DFT results

Formula & Space group & System & Functional & Remark & Result & measured \\
\hline
AuKH$_3$ & I4/mmm & - & PET-OMat-S (machine-learned potential) & without LO-TO splitting & highest zone-center phonon 1846 cm-1 & - \\
C4H10Se & P1 & - & HSE06+D3 & - & electron effective mass 1.04 m_e & - \\
Ag$_3$Mg$_2$Ba & P4/mmm & - & r2SCAN+rVV10 & - & formation energy -0.12 eV/atom & - \\
RbCs$_3$I$_4$ & Im$\bar{3}$m & - & PBEsol & - & electron effective mass 0.33 m_e & - \\
Ba2GaSbO6 & Fm-3m & - & r²SCAN & - & volume 13.1 Å³/atom & - \\
ZnPt$_2$Sc & P4/mmm & - & MACE-MPA-0 (machine-learned potential) & without LO-TO splitting & highest zone-center phonon 251 cm-1 & - \\
Hf$_2$Si & Pnma & - & PBEsol & - & volume 18.5 Å³/atom & - \\
YTaN2O & Ima2 & - & LDA & doubtful: it includes the strain energy of another functional's geometry & energy relative to the Fmmm structure -39.84 meV/atom & - \\
CrTiF6 & R-3 & - & HSE06 & - & largest spin moment on one atom 2.958 μB & - \\
Ca$_2$GeSe$_4$ & Cmmm & - & PBEsol & - & formation energy -1.12 eV/atom & - \\
PdAu$_5$Ag$_4$ & P2/m & - & r²SCAN & - & formation energy -0.10 eV/atom & - \\
CdAg$_2$SiS$_3$Te & Cm & +1.6% biaxial strain in the (001) plane & HSE03 & - & computed smallest direct gap 1.475 eV & - \\
Ag$_2$LiPSe$_4$ & I$\bar{4}$ & - & r²SCAN & - & computed band gap 1.29 eV & - \\
VC & P$\bar{6}$m2 & - & r²SCAN & - & elastic constant C12 156.8 GPa; elastic constant C13 147.7 GPa; elastic constant C33 726.6 GPa; elastic constant C44 121.8 GPa; largest spin moment on one atom 0.785 μB; Poisson's ratio (Hill average) 0.264 & VC (Fm-3m): Poisson's ratio 0.22 (298 K) \\
SnTi$_2$PbO$_6$ & Amm2 & - & SevenNet-l3i5 (machine-learned potential) & - & formation energy -2.32 eV/atom & - \\
BaCu2InS4 & I-42m & - & SevenNet-0 (machine-learned potential) & - & formation energy -0.78 eV/atom & - \\